Calculated properties

clean NiSi(010) slab (Miller indices referred to the Pnma cell with b shortest), surface Ni atom (bonded to 4 Si, and to Hf of the adsorbate; 0.1 Å below the adsorbate-free surface's top heavy atom) beside intact adsorbed Hf(NMe2)4, adsorbed at an areal density of 0.44/nm² by RPBE ΔSCF on r2SCAN+rVV10 geometries (remark: its lab check passed, but had no case like this; the thin slab distorts; the surface is metastable, as it has a lower form; partly dissociated, with a bond stretched by over 18%; its calibration, in a metal, may not carry over) -> E_B(Ni 2p3/2) (E_F = 0, calibrated to one experimental line) 853.04 eV